DFT results

crystal	space group	system	method	remark	κL at 300 K with 1 × 10²¹ defects/cm³ [W/mK]
4H-SiC	No. 186	interstitial Fe atom, 4H polytype, neutral, 2 unpaired electrons, averaged over directions	r2SCAN + T-matrix and Boltzmann transport	this method missed its lab check; leaves out scattering by the defect's spin or reorientation; rough, as it's largely extrapolated to long waves; rough, as an atom is too loosely held to be harmonic	52.5